DFT results

silanol-terminated SiO2 (α-cristobalite, (101) face) with 4.9 single ≡Si–OH sites per nm², surface O atom (bonded to Si, and to Si of the adsorbate; 0.1 Å below the adsorbate-free surface's top heavy atom; one of 2 alike) beside the adsorbed product of the step O-H* + O-SiCl3* → (O)2SiCl2* + HCl (earlier: SiCl4 binds at O-H and loses Cl as HCl), areal coverage of 0.61 per square nanometer | r2SCAN ΔSCF on r2SCAN+rVV10 geometries (remark: its lab check passed, but had no case like this; the product may have lower forms) | binding energy E_b of the oxygen 1s level with respect to the vacuum level of the surface without adsorbates (calibrated to one measured line): 538.56 eV | O 1s binding energy shift relative to the substrate peak: 0.59 eV | O 1s BE shift from the substrate line (initial-state part only): 0.63 eV | screening component of the substrate-referenced oxygen 1s binding-energy shift: -0.04 eV
surface-hydroxylated bixbyite-structured In2O3(111) bearing 3.4 bridge-bonded OH per nm², surface O atom (bonded to H and 2 In; donating an H bond to O; 0.6 Å below the adsorbate-free surface's top heavy atom) beside reacted SiMe3Cl (split into C3H9Si (on O) and Cl (on In)), areal coverage of 0.56 per square nanometer | r2SCAN ΔSCF on r2SCAN+rVV10 geometries (remark: its lab check passed, but had no case like this; other products may be lower) | binding energy E_b of the oxygen 1s level with respect to the vacuum level of the surface without adsorbates (calibrated to one measured line): 534.93 eV | O 1s binding energy shift relative to the substrate peak: 1.06 eV | O 1s BE shift from the substrate line (initial-state part only): 0.32 eV | screening component of the substrate-referenced oxygen 1s binding-energy shift: 0.74 eV
hydroxylated wurtzite ZnO(10-10), with 3.0 terminal OH, 3.0 bridging OH and 3.0 H2O per nm², surface O atom (bonded to Zn, and to Ta of the adsorbate; accepting an H bond from O; level with the adsorbate-free surface's top heavy atom) beside the adsorbed product of the step O-H* + Ta(NMe2)5 → O-Ta(NMe2)4* + HNMe2, coverage 0.75 per nm² | HSE06 ΔSCF on r2SCAN+rVV10 geometries (remark: its lab check passed, but had no case like this; the product may have lower forms) | binding energy E_b of the oxygen 1s level with respect to the vacuum level of the surface without adsorbates (calibrated to one measured line): 534.83 eV | O 1s binding energy shift relative to the substrate peak: -0.12 eV
clean Ge(100)-p(2×2) with buckled dimers, O atom (in OH; bonded to H, and to Ge of the surface) of the adsorbed product of the step H2O → OH* + H* (H2O dissociates at a bond to H), areal coverage of 0.78 per square nanometer | PBEsol ΔSCF on r2SCAN+rVV10 geometries (remark: the product may have lower forms) | binding energy E_b of the oxygen 1s level with respect to the vacuum level of the surface without adsorbates (calibrated to one measured line): 536.06 eV
a-Ta2O5 (4.7 OH/nm²), surface O atom (bonded to 2 Ta, and to Ti of the adsorbate; 2.6 Å below the adsorbate-free surface's top heavy atom) beside the adsorbed product of the step O-H* + Ti(OiPr)4 → O-Ti(OiPr)3* + iPrOH, areal coverage of 0.79 per square nanometer | HSE06 ΔSCF on r2SCAN+rVV10 geometries (remark: its lab check passed, but had no case like this; one small patch, and a learned potential made the glass; the surface is metastable, as it has a lower form; the product may have lower forms) | binding energy E_b of the oxygen 1s level with respect to the vacuum level of the surface without adsorbates (calibrated to one measured line): 535.62 eV | O 1s binding energy shift relative to the substrate peak: 0.30 eV
bare (001) surface of monoclinic HfO2, surface O atom (bonded to Hf, and to O of the adsorbate; 0.1 Å below the adsorbate-free surface's top heavy atom) beside intact adsorbed RuO4, areal coverage of 0.95 per square nanometer | HSE06 ΔSCF on r2SCAN+rVV10 geometries (remark: its lab check passed, but had no case like this; the surface is metastable, as it has a lower form; a bond of the surface opens; less sure, as electrons probably drifted into a level that the hole pulls down) | binding energy E_b of the oxygen 1s level with respect to the vacuum level of the surface without adsorbates (calibrated to one measured line): 537.77 eV | O 1s binding energy shift relative to the substrate peak: 1.72 eV
hydroxylated α-Al2O3(0001), with 15.3 bridging OH per nm², O atom (in a molecule with no bond to the surface; bonded to C and Si; one of 3 alike) of intact adsorbed (3-aminopropyl)triethoxysilane, coverage 0.73 per nm² | HSE06 ΔSCF on r2SCAN+rVV10 geometries (remark: its lab check passed, but had no case like this) | binding energy E_b of the oxygen 1s level with respect to the vacuum level of the surface without adsorbates (calibrated to one measured line): 537.17 eV | O 1s binding energy shift relative to the substrate peak: 3.01 eV
clean (111)-oriented Cu2O surface, surface O atom (bonded to 3 Cu, and to Al of the adsorbate; 0.4 Å below the adsorbate-free surface's top heavy atom) beside reacted AlMe2Cl (split into CH3AlCl (on Cu and O) and CH3O (with O from the slab, with no bond to the surface)), areal coverage of 0.81 per square nanometer | r2SCAN ΔSCF on r2SCAN+rVV10 geometries (remark: its lab check passed, but had no case like this; another termination may be more stable; the surface is metastable, as it has a lower form; other products may be lower) | binding energy E_b of the oxygen 1s level with respect to the vacuum level of the surface without adsorbates (calibrated to one measured line): 536.27 eV | O 1s binding energy shift relative to the substrate peak: 0.54 eV | O 1s BE shift from the substrate line (initial-state part only): 0.01 eV | screening component of the substrate-referenced oxygen 1s binding-energy shift: 0.53 eV
hydroxylated anatase TiO2(001) surface (4.7 terminal OH/nm²), O atom (in C4H11O3Ti; bonded to H and Ti; accepting an H bond from O, donating an H bond to O) of the adsorbed product of the step O-Ti(OEt)3* + H2O → O-Ti(OH)(OEt)2* + EtOH (earlier: Ti(OEt)4 monomer binds at O-H and loses OEt as EtOH), areal coverage of 0.78 per square nanometer | HSE06 ΔSCF on r2SCAN+rVV10 geometries (remark: its lab check passed, but had no case like this; the real surface's full reconstruction is left out; the product may have lower forms) | binding energy E_b of the oxygen 1s level with respect to the vacuum level of the surface without adsorbates (calibrated to one measured line): 536.54 eV | O 1s binding energy shift relative to the substrate peak: 0.78 eV
hydroxylated (-111) surface of monoclinic ZrO2 with 4.5 bridging OH groups per nm², surface O atom (bonded to H and Zr, and to Si of the adsorbate; 0.1 Å above the adsorbate-free surface's top heavy atom) beside intact adsorbed Si2H6, areal coverage of 0.75 per square nanometer | PBEsol ΔSCF on r2SCAN+rVV10 geometries (remark: its lab check passed, but had no case like this; a bond of the surface opens) | binding energy E_b of the oxygen 1s level with respect to the vacuum level of the surface without adsorbates (calibrated to one measured line): 536.64 eV | O 1s binding energy shift relative to the substrate peak: 1.81 eV
Ti3AlC(001)/m-HfO2(001)/Ti3AlC(001) MIM structure, O atom (bonded to 1 Al at 1.86 Å and 2 Hf at 2.03 to 2.08 Å; 3.1 Å from the defect's centre; 2.0 Å into the monoclinic HfO2(001) from the electrode's outer plane) at Si on Ti's site (in the electrode's outer plane) in a stack | LAK ΔSCF on r2SCAN geometries (remark: atoms' shifts narrowly missed their lab check; one small model of the interface; atoms move off their sites; the stack's own moments are left out; the oxide's binding energies are probably too high) | O 1s CEBE (zero at E_F, scale calibrated to one measured line): 531.04 eV
bare GaN(10-10), O atom (bonded to C; O-C 1.17 Å; one of 3 alike) of intact adsorbed W(CO)6, coverage 1.01 per nm² | r2SCAN ΔSCF on r2SCAN+rVV10 geometries (remark: its lab check passed, but had no case like this; at best metastable, as a reacted form is lower) | binding energy E_b of the oxygen 1s level with respect to the vacuum level of the surface without adsorbates (calibrated to one measured line): 538.50 eV
amorphous Si3N4 with 4.3 F and 4.3 NH per nm², O atom (bonded to 2 Si of the surface) of adsorbed atomic O, coverage 0.86 per nm² | r2SCAN ΔSCF on r2SCAN+rVV10 geometries (remark: its lab check passed, but had no case like this; one small patch, and a learned potential made the glass; the surface is metastable, as it has a lower form; a bond of the surface opens) | binding energy E_b of the oxygen 1s level with respect to the vacuum level of the surface without adsorbates (calibrated to one measured line): 537.27 eV
hydroxylated hexagonal La2O3(0001) surface at a coverage of 10.0 OH nm⁻², surface O atom (bonded to 3 La, and to Hf of the adsorbate; 0.3 Å below the adsorbate-free surface's top heavy atom) beside the adsorbed product of the step O-H* + O-Hf(C5H5)(NMe2)2* → (O)2Hf(C5H5)(NMe2)* + HNMe2 (earlier: HfCp(NMe2)3 binds at O-H and loses NMe2 as HNMe2), areal coverage of 0.83 per square nanometer | r2SCAN ΔSCF on r2SCAN+rVV10 geometries (remark: its lab check passed, but had no case like this; one of several forms of this termination; the surface is metastable, as it has a lower form; the product may have lower forms; a little less sure, as it converged slowly) | binding energy E_b of the oxygen 1s level with respect to the vacuum level of the surface without adsorbates (calibrated to one measured line): 533.06 eV
clean Co(0001), O atom (bonded to 2 H, and to Co of the surface) of intact adsorbed H2O, areal coverage of 1.19 per square nanometer | r2SCAN ΔSCF on r2SCAN+rVV10 geometries | binding energy of the O 1s photoemission line (zero at the Fermi level, calibrated using one measured line): 533.26 eV
hydroxylated rutile-phase SnO2(110) with 4.7 on-top OH and 4.7 bridging OH per square nanometre, surface O atom (bonded to H and Sn, and to Zn of the adsorbate; 0.1 Å above the adsorbate-free surface's top heavy atom) beside the adsorbed product of the step O-H* + ZnEt2 → O-ZnEt* + C2H6, areal coverage of 0.78 per square nanometer | r2SCAN ΔSCF on r2SCAN+rVV10 geometries (remark: its lab check passed, but had no case like this; the product may have lower forms) | binding energy E_b of the oxygen 1s level with respect to the vacuum level of the surface without adsorbates (calibrated to one measured line): 537.57 eV | O 1s binding energy shift relative to the substrate peak: 1.56 eV | O 1s BE shift from the substrate line (initial-state part only): 0.54 eV | screening component of the substrate-referenced oxygen 1s binding-energy shift: 1.02 eV
clean Cu(100), O atom (in CO; bonded to C) of reacted W(CO)6 (split into C5O5W (on Cu) and CO (on Cu)), areal coverage of 0.99 per square nanometer | r2SCAN ΔSCF on r2SCAN+rVV10 geometries (remark: its lab check passed, but had no case like this; other products may be lower) | binding energy of the O 1s photoemission line (zero at the Fermi level, calibrated using one measured line): 530.76 eV
a-InGaZnO4 (6.9 OH/nm²), surface O atom (bonded to Zn and Ga, and to Sn of the adsorbate; 0.5 Å below the adsorbate-free surface's top heavy atom) beside the adsorbed product of the step O-Sn(iPr)(NMe2)2* + H2O → O-Sn(iPr)(NMe2)(OH)* + HNMe2 (earlier: Sn(iPr)(NMe2)3 binds at O-H and loses NMe2 as HNMe2), areal coverage of 0.86 per square nanometer | PBEsol ΔSCF on r2SCAN+rVV10 geometries (remark: its lab check passed, but had no case like this; one small patch, and a learned potential made the glass; the surface is metastable, as it has a lower form; the product may have lower forms) | binding energy E_b of the oxygen 1s level with respect to the vacuum level of the surface without adsorbates (calibrated to one measured line): 534.88 eV | O 1s binding energy shift relative to the substrate peak: 0.23 eV
clean (100)-oriented MgO surface, O atom (bonded to C and Ti, and to Mg of the surface; one of 4 alike) of intact adsorbed Ti(OiPr)4, areal coverage of 0.57 per square nanometer | PBEsol ΔSCF on r2SCAN+rVV10 geometries (remark: its lab check passed, but had no case like this) | binding energy E_b of the oxygen 1s level with respect to the vacuum level of the surface without adsorbates (calibrated to one measured line): 535.56 eV | O 1s binding energy shift relative to the substrate peak: 1.53 eV
amorphous Si2N2O with 1.7 NH2, 3.4 OH and 3.4 NH per nm², surface O atom (bonded to Si, and to W of the adsorbate; 1.1 Å below the adsorbate-free surface's top heavy atom) beside intact adsorbed WF6, coverage 0.85 per nm² | PBEsol ΔSCF on r2SCAN+rVV10 geometries (remark: its lab check passed, but had no case like this; one small patch, and a learned potential made the glass; the surface is metastable, as it has a lower form; a bond of the surface opens) | binding energy E_b of the oxygen 1s level with respect to the vacuum level of the surface without adsorbates (calibrated to one measured line): 536.57 eV | O 1s binding energy shift relative to the substrate peak: 0.22 eV
4H-SiC(000-1), with one H on each top C atom, O atom (bonded to C and Si of the surface) of adsorbed atomic O, coverage 1.02 per nm² | r2SCAN ΔSCF on r2SCAN+rVV10 geometries (remark: at best metastable, as a reacted form is lower; a bond of the surface opens) | binding energy E_b of the oxygen 1s level with respect to the vacuum level of the surface without adsorbates (calibrated to one measured line): 534.64 eV